{"formula": "Sc2InN3", "sg": "C2/m, #12", "xc": "DFT-PBE", "lattice constant a [Å]": 5.622, "lattice constant b [Å]": 9.731, "lattice constant c [Å]": 5.592, "density [g/cm³]": 5.689, "mean distance to the nearest neighbour [Å]": 2.255, "β of the conventional cell [°]": 109.7}
{"formula": "ordered SnS0.5Se1.5", "sg": "P21/m, #11", "case": "nanosheet, layer count 3", "xc": "r2SCAN+D3(BJ)", "cleavage energy [J/m2]": 0.30}